According to r2SCAN, BaPdAuGa (R3m) has a bulk modulus B of 60 GPa. At the MACE-MPA-0 (machine-learned potential) level, KIrTe₂ (R3̄m, rhombohedral) shows an E_f of -0.51 eV per atom.